Computed values

RPBE predicts that Br2 adsorbate on TiN(111) capped with a saturated NH layer in place of the next N layer (coverage 1.08 per nm², reacted: split into Br (on Ti) and Br (unbound), 1 Br-Br bond opened) (remark: not checked against measurements; an idealized termination) has a reactive adsorption energy from the gas (negative if exothermic) of -1.88 eV.
ωB97M-V//r²SCAN+rVV10 gives MeCHO adsorbed on hydroxylated anatase TiO2(001), with 4.7 terminal OH per nm² (coverage 0.78 per nm², reacted: C2H5O2 (with OH from the surface, on Ti)) (remark: not checked against measurements; the real surface's reconstruction is left out; other products may be lower) a reactive adsorption energy from the gas (negative if exothermic) of -0.80 eV.
rev-vdW-DF2//r²SCAN+rVV10 predicts that SiH4 on clean monoclinic ZrO2(001) (coverage 0.93 per nm², reacted: split into SiH3 (on O and Zr) and H (on Zr), 1 Si-H bond opened) (remark: not checked against measurements; the surface is metastable, as it has a lower form; other products may be lower) has a reactive adsorption energy from the gas (negative if exothermic) of -1.51 eV.
r²SCAN+rVV10 predicts that the TiCl4 + bare rutile GeO2(110) system (coverage 0.93 per nm², reacted: split into TiCl3 (on Ge and O) and Cl (on Ge), 1 Ti-Cl bond opened) (remark: not checked against measurements; depends on the slab's thickness; other products may be lower) has a reactive adsorption energy from the gas (negative if exothermic) of -2.06 eV.
r²SCAN+rVV10 gives adsorbed HfI4 on a fluorinated monoclinic HfO2 (-111) surface carrying 18.3 F atoms per nm² (coverage 0.76 per nm², reacted: split into HfI3 (on F) and I (on Hf), 1 Hf-I bond opened) (remark: not checked against measurements; the surface is metastable, as it has a lower form; other products may be lower) a reactive adsorption energy from the gas (negative if exothermic) of -1.49 eV.
ωB97M-V//r²SCAN+rVV10 gives HCHO adsorbed on the hydrogen-terminated Si0.5Ge0.5(100) surface with a (2×1) dimer reconstruction and a single H on each dimer atom (coverage 0.82 per nm², reacted: CH3O (with H from the surface, on Si)) (remark: not checked against measurements; one random arrangement of the alloy; other products may be lower) a reactive adsorption energy from the gas (negative if exothermic) of -2.06 eV.
vdW-DF2 predicts that RuO4 on the bare tungsten (110) surface (coverage 0.88 per nm², reacted: split into Ru (on W) and 4 × O (on W), 4 Ru-O bonds opened) (remark: the same calculation in r2SCAN+rVV10 missed its lab check; other products may be lower) has a reactive adsorption energy from the gas (negative if exothermic) of -12.37 eV.
rev-vdW-DF2 predicts that F2 on the bare cobalt (0001) surface (coverage 1.19 per nm², reacted: split into 2 × F (on Co), 1 F-F bond opened) (remark: the same calculation in r2SCAN+rVV10 missed its lab check) has a reactive adsorption energy from the gas (negative if exothermic) of -6.42 eV.
vdW-DF2 predicts that SiH(NMe2)3 adsorbed on bare RuAl(110) (coverage 1.00 per nm², reacted: split into SiC6H18N3 (on Ru) and H (on Ru), 1 Si-H bond opened) (remark: the same calculation in r2SCAN+rVV10 missed its lab check; other products may be lower) has a reactive adsorption energy from the gas (negative if exothermic) of -1.45 eV.
r²SCAN+rVV10 predicts that HI on O-precovered Ru(0001) (quarter monolayer, hcp hollows, 2×2 periodicity) (coverage 0.99 per nm², reacted: split into I (on Ru) and H (on Ru), 1 I-H bond opened) (remark: not checked against measurements; other products may be lower) has a reactive adsorption energy from the gas (negative if exothermic) of -2.41 eV.
vdW-DF2 predicts that SiH3Cl on the bare molybdenum (110) surface (coverage 0.89 per nm², reacted: split into SiH2 (on Mo), H (on Mo) and Cl (on Mo), 1 Si-H and 1 Si-Cl bonds opened) (remark: the same calculation in r2SCAN+rVV10 missed its lab check; other products may be lower) has a reactive adsorption energy from the gas (negative if exothermic) of -2.69 eV.
ωB97M-V//r²SCAN+rVV10 gives H2S adsorbed on the clean α-Al2O3(1-102) surface (coverage 0.82 per nm², reacted: split into SH (on Al) and H (on O), 1 S-H bond opened) (remark: not checked against measurements; other products may be lower) a reactive adsorption energy from the gas (negative if exothermic) of -1.35 eV.